Computed values

Q: What does MS-PBEl give for Ca3PbCu4As4F4 [I4mm, No. 107] (remark: doubtful: it includes the strain energy of another functional's geometry)?
A: The ΔH_mix relative to CaCuAsF (P4/nmm) and PbCuAsF (P4/nmm) is -14.84 meV/atom.